Within HSE06 on r2SCAN geometries, a Ga atom (neighbours O at 1.82, 1.84 and 1.90 Å; H at 1.80 Å; nearest metal Ga at 2.70 Å; 1.58 Å from the defect) at an O vacancy holding one H (charge 0; as H on metal; the missing O was bonded to 3 Ga and 1 Zn; nearest metals Ga at 1.6 Å, Ga at 1.9 Å, Ga at 2.0 Å, Zn at 2.6 Å and Ga at 3.5 Å) in a-Ga-Zn-O (cation ratio Ga:Zn = 5:1) (remark: a learned potential made the glass; this form is never the stable one in HSE06) is found to have an atomic s spin population ρ$_s$ in the PAW sphere of 0.023 electrons, a p-orbital spin population in the atom's PAW sphere of 0.044 electrons and a d spin density integrated over the atom's PAW sphere of 0.020 electrons.